Formula & Space group & Case & Theory & Remark & Result \\
\hline
Se$_2$Sn & Fd$\bar{3}$m & using the SnS$_2$ cell parameters & PBE+D3 & doubtful & density of states N(E) averaged over approximately E$_F$ ± 0.4 eV 0.201 states/eV per atom \\
C$_2$Ge$_2$PbSi$_3$ & Pm & - & DFT (PBE) & - & cell parameter a 6.246 angstrom; length of lattice vector b 3.211 angstrom; unit-cell edge length c 14.22 angstrom; volumetric mass density 5.461 g/cm^3; ⟨d$_{NN}$⟩ 2.134 angstrom; conventional-cell β 100.9 deg \\